* Y2RuPt3Si4 in P-4m2: DFT (r2SCAN) ρλ product along the least favorable axis 76.8 ×10⁻¹⁶ Ω m²
* NiInO3 in Pnma: r2SCAN+U Drude plasma energy ħΩ_p 2.01 eV, √⟨v_F²⟩ 3.52 ×10⁵ m/s, ρλ 45.4 ×10⁻¹⁶ Ω m², smallest principal plasma frequency 1.92 eV, ω_p,max 2.14 eV, ρ_0λ along the best axis 40.4 ×10⁻¹⁶ Ω m²